AsAu2InSe4 (I-4); PET-OMat-S (machine-learned potential); formation energy per atom -0.10 eV/atom